First-principles data

cubic double perovskite Ba2CaMoO6 (biaxial ε_∥ = -3%, (001) plane) was studied in SCAN (remark: doubtful), where its hole conductivity effective mass (directional harmonic mean) equals 1.766 m_e.
Within DFT (PBE), MgGeSb2 [Pna21] (-0.5% biaxial strain in the (001) plane) is found to have a hole conductivity effective mass (directional harmonic mean) of 0.104 m_e.
Within DFT (PBEsol), monoclinic GeSi3C3Sn [C2, no. 5] (biaxial ε_∥ = +4.5%, (001) plane) (remark: doubtful: the gap is so narrow that the bands may be inverted) is found to have a hole conductivity effective mass (directional harmonic mean) of 0.493 m_e.
Within DFT (PBE), orthorhombic BaCaAsI [Pmm2, no. 25] (lattice parameters set to BaCaPI values) (remark: doubtful) is found to have a hole conductivity effective mass (directional harmonic mean) of 1.069 m_e.
In2GaAlS6 [P-6m2] was studied in DFT (PBEsol), where its hole conductivity effective mass (directional harmonic mean) equals 0.801 m_e, its Hill shear modulus equals 30.07 GPa, its isotropic Young's modulus in the Voigt–Reuss–Hill (VRH) scheme equals 80.47 GPa, its C11 equals 117.0 GPa and its C12 equals 82.73 GPa.
Within DFT (PBE), hexagonal BaPbMn2O6 [P-6m2, no. 187] is found to have a hole conductivity effective mass (directional harmonic mean) of 2.457 m_e and a maximum site-projected spin moment of 2.723 μ_B.
Within revPBE+D3(BJ), orthorhombic In2PAs [Pmn21, no. 31] (remark: doubtful: the gap is so narrow that the bands may be inverted) is found to have a hole conductivity effective mass (directional harmonic mean) of 0.061 m_e.
Within DFT-LDA, double perovskite Rb2AgSbCl6 (biaxial ε_∥ = -2.4%, (111) plane) is found to have a hole conductivity effective mass (directional harmonic mean) of 0.308 m_e, an E_strain of 3.622 meV per atom and a mean in-plane stress σ_∥ (positive = tensile) of -0.838 GPa.